Cs₄Ca₂Te₃S (No. 8) (+1.5% shear strain between [001] and [010]) was studied in r²SCAN (remark: without LO-TO splitting), where its highest phonon wavenumber at q = 0 (without LO–TO splitting) equals 278 1/cm. AgCu2SbTe4 (I-42m) was studied in MACE-MPA-0 (machine-learned potential) (remark: without LO-TO splitting), where its highest phonon wavenumber at q = 0 (without LO–TO splitting) equals 156 1/cm. BaSb (P-6m2) was studied in SG4 (remark: without LO-TO splitting), where its highest phonon wavenumber at q = 0 (without LO–TO splitting) equals 135 1/cm. HfTa2W3 (P-3m1) was studied in PET-OMat-S (machine-learned potential) (remark: without LO-TO splitting), where its highest phonon wavenumber at q = 0 (without LO–TO splitting) equals 182 1/cm. Ga₂NSb (No. 8) was studied in r²SCAN (remark: without LO-TO splitting), where its highest phonon wavenumber at q = 0 (without LO–TO splitting) equals 629 1/cm. ordered ZnGa₀.₅Al₀.₅ (No. 12) (at 12 GPa) was studied in HSE (remark: without LO-TO splitting), where its highest phonon wavenumber at q = 0 (without LO–TO splitting) equals 306 1/cm. Ga₃PAs₂ (No. 44) was studied in GGA-PBEsol (remark: without LO-TO splitting), where its highest phonon wavenumber at q = 0 (without LO–TO splitting) equals 354 1/cm. Pt₂CoAl₃ (No. 123) (-1.5% uniaxial strain along [110]) was studied in PET-OMAD-S (machine-learned potential) (remark: without LO-TO splitting), where its highest phonon wavenumber at q = 0 (without LO–TO splitting) equals 346 1/cm.